Task: estimate the r2SCAN+rVV10 result for a surface Al atom (bonded to 9 Al, and to Hf of the adsorbate; 0.1 Å below the adsorbate-free surface's top heavy atom; one of 3 alike) beside the adsorbed product of the step Hf(NMe2)4 → Hf(NMe2)3* + NMe2* on Al(111) (clean surface) (adsorbate coverage of 0.91 per nm²) (remark: the product may have lower forms).
Answer: smallest bonded Al–Al distance 2.77 Å, Al-Al bond length (max) 2.95 Å and Al–Hf bond length to the adsorbate 2.97 Å

Q: What does PW6B95-D3(BJ)//ωB97X-D3(BJ) give for gaseous Mo(N(CH3)2)3(OSiH3)?
A: The ΔE(singlet → triplet) is 28.5 kJ/mol.

Task: estimate the rev-vdW-DF2 result for the surface reaction MoO2Cl_ads → MoO2_ads + Cl_ads on single-crystal Mo(111) (remark: this method puts whole depositions too far uphill).
Answer: reaction energy E_rxn, non-interacting separate adsorbates -0.06 eV

Q: What does r2SCAN+rVV10 give for one Xe atom in Si36O75H6 model of amorphous SiO2 with a 1:6 OH-to-Si ratio (guest in the most stable position of one cell, its centre 3.43 Å from the nearest atom of the empty glass, nearest guest–host pair Xe–O at 3.50 Å) (remark: not checked against measurements; the glass is a bond-switching model)?
A: The E_sol (vs. free gas, < 0 if bound) is -0.43 eV and the change in zero-point energy on dissolution is 0.01 eV.